With r²SCAN, we obtain for Mg2TiWN4 (I-4m2) a density ρ of 7.25 g/cc, a formation energy with respect to competing phases of 174 meV atom⁻¹, a cohesive energy (E$_{coh}$) of 5.55 eV per atom and a N(E$_{F}$) of 0.28 per eV per atom.
With r²SCAN, we obtain for Ga3Al7Se15 (Cc) a density ρ of 4.17 g/cc, a formation energy with respect to competing phases of 2 meV atom⁻¹ and a cohesive energy (E$_{coh}$) of 3.78 eV per atom.
With r2SCAN+rVV10, we obtain for Be$_{2}$MgS$_{3}$ (R3m) a density ρ of 2.40 g/cc, a formation energy with respect to competing phases of 142 meV atom⁻¹ and a cohesive energy (E$_{coh}$) of 4.39 eV per atom.
With r²SCAN, we obtain for L12 MgAg3 (Pm-3m) a density ρ of 8.28 g/cc, a formation energy with respect to competing phases of 6 meV atom⁻¹, a cohesive energy (E$_{coh}$) of 2.70 eV per atom and a N(E$_{F}$) of 0.28 per eV per atom.
Calculations on CaHgO2 (R-3m) with r²SCAN yield a density ρ of 6.56 g/cc, a formation energy with respect to competing phases of -110 meV atom⁻¹ and a cohesive energy (E$_{coh}$) of 3.98 eV per atom.
Calculations on Ba4ScCrMo2O12 (R-3m) with r²SCAN yield a density ρ of 6.48 g/cc, a formation energy with respect to competing phases of 8 meV atom⁻¹, a cohesive energy (E$_{coh}$) of 5.97 eV per atom and a N(E$_{F}$) of 0.24 per eV per atom.
With HSE, we obtain for Na2MgCd3Al2Te8 (P-4) a density ρ of 4.43 g/cc and a formation energy with respect to competing phases of 15 meV atom⁻¹.
With r2SCAN+U, we obtain for VGaO$_{4}$ (I4$_{1}$md) a density ρ of 5.20 g/cc.
Calculations on Na$_{2}$S$_{3}$ (Cmcm) with r2SCAN+rVV10 yield a density ρ of 2.15 g/cc, a formation energy with respect to competing phases of 67 meV atom⁻¹ and a cohesive energy (E$_{coh}$) of 3.07 eV per atom.
Calculations on Nb$_{3}$TiTe$_{3}$I$_{5}$ (R3m) with r2SCAN+rVV10 yield a density ρ of 6.35 g/cc, a formation energy with respect to competing phases of 38 meV atom⁻¹ and a cohesive energy (E$_{coh}$) of 4.01 eV per atom.
With r²SCAN, we obtain for Mo$_{2}$W$_{2}$Ta$_{2}$C$_{3}$N$_{3}$ (Imm2) a density ρ of 13.22 g/cc, a formation energy with respect to competing phases of 13 meV atom⁻¹, a cohesive energy (E$_{coh}$) of 7.32 eV per atom and a N(E$_{F}$) of 0.12 per eV per atom.
Calculations on ZnY$_{4}$S$_{3}$ (Pm$\bar{3}$m) with r²SCAN yield a density ρ of 4.86 g/cc, a formation energy with respect to competing phases of 22 meV atom⁻¹ and a N(E$_{F}$) of 0.45 per eV per atom.